Computed values

According to RPBE + transition-state theory with a kT/h prefactor, an O₂Si-back-bonded Si dangling bond near the SiO2/Si(110) interface (1.4 Å into the amorphous SiO2 from interface 1, total charge 0, reaction: Si-H + NH3 → Si-NH2 + H2) (remark: one path at one site in one model; an end point may not be fully relaxed; more than one step, with one saddle converged; not checked against measurements) has a log10 of the zero-point-corrected reverse rate per second (at 125 °C) of -13.8 and a log10 of the zero-point-corrected reverse rate per second (at 400 °C) of -2.7.